Computed values

| Formula | Space group | Case | Method | Remark | Result |
|---|---|---|---|---|---|
| protonolysis reaction GeH$_4$(g) + CH$_3$CH(CH$_3$)OH(g) → GeH$_3$OCH(CH$_3$)$_2$(g) + H$_2$(g) | - | - | CCSD(T)//ωB97X-D3(BJ) | - | molar reaction enthalpy Δ$_r$H at T = 298 K -13.9 kJ mol⁻¹ |
| amorphous phase of In-Ga-Zn-O with 1:3:2 cation stoichiometry | - | Ga atom (neighbours O at 1.78, 1.82 and 1.83 Å; nearest metal Zn at 2.65 Å; 1.9 Å from the defect) at an O vacancy with one H 4.2 Å away (charge 0; as H on metal; the missing O was bonded to 2 In and 1 Ga; the metals nearest to the vacant site are Ga at 1.9 Å, Zn at 1.9 Å, Zn at 2.3 Å, In at 3.1 Å and Ga at 3.8 Å) | LAK on r2SCAN geometries | not checked against measurements; a learned potential made the glass; the isotropic part lacks core polarization; this form is never the stable one in HSE06 | ⁶⁹Ga isotropic hyperfine coupling constant 567 MHz; principal ⁶⁹Ga hyperfine coupling constant of smallest magnitude 523 MHz; ⁶⁹Ga hyperfine coupling A$_{yy}$ (intermediate-magnitude principal value) 526 MHz; gallium-69 principal hyperfine parameter A of largest magnitude 653 MHz |
| titanium carbide (TiC) | #225 | substitutional niobium on the titanium site (NbTi), chemical potentials bounded by the elemental phases or spontaneous vacancy formation, competing compounds not considered | PBEsol on r2SCAN geometries | not checked against measurements | heat of solution of bulk niobium at the Ti-rich limit -0.97 eV; heat of solution of bulk niobium at the C-rich limit -1.64 eV |
| amorphous phase of In-Ga-Zn-O with 3:2:1 cation stoichiometry | - | O atom (bonded to 4 In at 2.15 to 2.56 Å), defect-free quenched configuration #3 | HSE06 on r2SCAN geometries | such values missed their lab check; a learned potential made the glass | C_Q (e²qQ/h) of ¹⁷O 3.78 MHz |
| (10-10) surface of AlN with one NH$_2$ group on each outermost aluminum atom and one hydrogen atom on each outermost nitrogen atom | - | reaction N-H* + Ti(OiPr)4 → N-Ti(OiPr)3* + iPrOH (first ligand exchange), simulation box cross-sectional area: 0.93 nm2 | transition-state theory on HSE06-D3(BJ)//r2SCAN+rVV10 | r2SCAN+rVV10 missed its lab check on barriers; crowded by its periodic images; the products lie above the transition state | log_10 k(100 °C) for barrier crossing by the adsorbed reactant (k in s⁻¹) 3.4; log_10 k(200 °C) for barrier crossing by the adsorbed reactant (k in s⁻¹) 5.3; log_10 k(300 °C) for barrier crossing by the adsorbed reactant (k in s⁻¹) 6.4; log_10 k(400 °C) for barrier crossing by the adsorbed reactant (k in s⁻¹) 7.3 |
| alpha-Al2O3 | R-3c | Ga on Al's site next to a vacancy of Al, charge -2, spin 1/2, about C1 symmetry, nucleus: O with 3 Al at 1.86 to 2.00 Å, with the most spin | HSE06 hybrid DFT | - | spin-up minus spin-down p occupation in the atom's PAW sphere 0.648 electrons |
| CoCl$_2$(10-14) surface | - | top Co atom (originally bonded to 5 Cl) carrying 1 N2H4, periodic surface cell, 1.49 nm² in area | r2SCAN+rVV10 | - | Bader partial charge on the cobalt atom 1.22 e; total Bader charge of the ligands 0.15 e; displacement of the Co atom away from the surface 0.27 Å; shortest Co–surface bond length 2.38 Å; residual coordination number of the Co atom to the surface 5 |
| amorphous In-Ga-Zn oxide (In:Ga:Zn = 1:2:1) | - | Ga atom (bonded to 4 O; 3.48 Å from the defect) at an O vacancy holding one H (charge +1; as H on metal; the missing O was bonded to 1 In and 2 Ga; nearest metals Ga at 1.8 Å, Ga at 2.2 Å, In at 3.3 Å, In at 3.4 Å and Ga at 3.5 Å) | LAK on r2SCAN geometries | such values missed their lab check; a learned potential made the glass | nuclear quadrupole coupling constant C_Q of ⁷¹Ga -13.2 MHz |